compound & space group & system & method & result \\
\hline
InGaP2 & Cm & at 2 GPa & r2SCAN meta-GGA & hole mass (harmonic mean over directions) 0.219 m_e \\
InAl$_4$P$_5$ & R3m & under uniaxial strain of -3% in the [0001] direction & DFT (PBEsol) & hole mass (harmonic mean over directions) 0.383 m_e; energy relative to the unstrained cell 8.327 meV/atom; uniaxial stress, positive in tension -4.067 GPa \\
Mn$_4$Ir$_3$RhSi$_4$ & Pm & under uniaxial strain of -2.4% in the [010] direction & DFT (PBE) & density of states within about 0.4 eV of the Fermi level 0.526 states/eV per atom; spin polarisation near the Fermi level -15.94 %; largest spin moment on one atom 3.373 μB; energy relative to the unstrained cell 4.413 meV/atom; uniaxial stress, positive in tension -4.098 GPa \\
ZrMoH & Amm2 & - & DFT-LDA & formation energy -0.2 eV per atom \\